Calculated properties

CO release from adsorbed Ir(acac)(CO)2, leaving Ir(acac)(CO)* and CO*, over Ir(111) at a precoverage of 5.0 C2H5 per nm², 1.61 nm² cell, acac: acetylacetonate
functional: rev-vdW-DF2
Ir-C distance in the transition state (breaking bond): 2.72 Å
magnitude of the transition state's imaginary frequency (rigid slab): 161 cm-1
net Bader charge on the adsorbate in the transition state: -0.35 e
zero-point correction to the forward barrier: -0.02 eV